formula, symmetry, case, method, remark, result
Pd4CuSn(010) surface, C2/m, film 4.3 angstroms in thickness, r2SCAN meta-GGA, doubtful, density of states N(E) averaged over approximately EF ± 0.2 eV 0.556 states/eV per atom
MnFe3PdNi5, Pmm2, -, DFT (PBEsol), -, bulk modulus K 119 GPa
ordered In0.25Al0.75P0.75As0.25, P1, "Ga replacing Al (site 2 of 3), 1 out of 12", r2SCAN meta-GGA, -, substitution energy 0.4 eV
Zr2Pt2Ga, C2/c, -, r2SCAN meta-GGA, -, atomic volume 18 Å3/atom